NbWMo₂Si₈ (I4/mmm), neutral Si vacancy (next to 4 Mo, 5 Si and 1 W), 24-atom cell, from the pure elements
functional: r²SCAN
formation energy: 3.1 eV

SnZnSeTe (Cm), neutral Zn vacancy, 36-atom cell, from the pure elements
functional: HSE
remark: doubtful: it includes the strain energy of another functional's geometry
formation energy: 1.3 eV

SrMgAl₃ (I4̄m2), neutral Mg self-interstitial, 45-atom cell, from the pure elements
functional: r2SCAN-L
remark: doubtful: it includes the strain energy of another functional's geometry
formation energy: 1.9 eV

Pt6ZnSb (P4/mmm), neutral C interstitial, 32-atom cell, from the pure elements
functional: SOGGA
remark: doubtful: it includes the strain energy of another functional's geometry
formation energy: 2.2 eV

LaAg₂Al₂ (P4/nmm), neutral Al vacancy (5-fold site), 40-atom cell, from the pure elements
functional: MACE-MPA-0 (machine-learned potential)
formation energy: 1.3 eV

Sc₆SiAs₂Se₃ (C2/m), neutral Se vacancy (site 1 of 2), 36-atom cell, from the pure elements
functional: BEEF-vdW
remark: doubtful: it includes the strain energy of another functional's geometry
formation energy: 3.9 eV

LiSc2NbN4 (Fmm2), neutral Sc-on-Li antisite, 32-atom cell, from the pure elements
functional: r²SCAN
remark: doubtful
formation energy: -2.4 eV

Ag₂RhCl₆ (R3̄), neutral interstitial O, 36-atom cell, from the pure elements
functional: r2SCAN+D3(BJ)
formation energy: 2.5 eV

Sn₂Si₃ (I4̄m2), neutral Sn on the Si site (site 1 of 3), 30-atom cell, Si-rich
functional: r2SCAN+SOC
remark: doubtful: it includes the strain energy of another functional's geometry
formation energy: -0.4 eV

Y₂Ru₃CoSi₄ (P4̄m2), neutral Co on the Ru site (site 3 of 3), 30-atom cell, from the pure elements
functional: GGA-PBEsol
formation energy: 0.0 eV

Ca₂Cu₃Zn (Fmmm), neutral Zn vacancy, 36-atom cell, from the pure elements
functional: r²SCAN
formation energy: 0.9 eV

YSc2InN4 (Cmmm), neutral In vacancy, 32-atom cell, from the pure elements
functional: LDA
remark: doubtful: it includes the strain energy of another functional's geometry
formation energy: 5.7 eV

HfIr₆Ga₅ (Immm), neutral interstitial H, 24-atom cell, from the pure elements
functional: PET-OMat-S (machine-learned potential)
formation energy: 0.8 eV

CuCd₂GaTe₄ (I4̄2m), neutral Ga on the Cu site, 32-atom cell, from the pure elements
functional: GGA-PBEsol
remark: doubtful
formation energy: 1.0 eV

Sr₆AuN (C2/m), neutral N vacancy, 32-atom cell, from the pure elements
functional: SOGGA
remark: doubtful: it includes the strain energy of another functional's geometry
formation energy: 1.3 eV

ScCo4Al8 (I4/mmm), neutral Al vacancy (next to 5 Al, 4 Co and 1 Sc), 26-atom cell, from the pure elements
functional: SevenNet-0 (machine-learned potential)
formation energy: 1.5 eV